AgCu3Ni2AlSn (space group Pmm2, no. 25), 1 + 1 superlattice by SevenNet-l3i5 (machine-learned potential) -> enthalpy of formation -0.12 eV atom⁻¹
TiWSeS (space group P3m1, no. 156) by DFT (PBE) -> density of states N(E) averaged over approximately E_F ± 0.4 eV 0.716 states/eV per atom, shear modulus (VRH average) 87.26 GPa, Hill Young's modulus E_H 220.9 GPa, elastic stiffness c11 225.9 GPa, elastic stiffness c12 101.1 GPa, elastic stiffness c13 118.7 GPa
ordered NaGa0.5Al0.5O2 (space group P-3m1, no. 164) by MACE-MPA-0 (machine-learned potential) -> atomic volume 12.1 Å³/atom
AsSbSe2Te, sheet, two layers, turned 180°, Se over As by HSE03 (remark: doubtful: the k-points may have missed a band edge, or a crossing of bands) -> electron affinity (EA) 4.75 eV
CoNiAg2Cu4 (space group P4/nmm, no. 129), 2 + 2 superlattice by SevenNet-0 (machine-learned potential) -> bulk modulus B_0 124 GPa
rutile SnO2 (space group P42/mnm) by PBE0 -> calculated bandgap 3.12 eV; vs experiment: band gap 3.5 eV (rutile)
ordered NbMo1.5W1.5 (space group R-3m, no. 166), 2 + 2 superlattice by PET-OMat-S (machine-learned potential) -> atomic volume 16.5 Å³/atom
KSnP (space group P63mc, no. 186) by LAK -> harmonic mean of the directional hole effective masses 0.468 m_e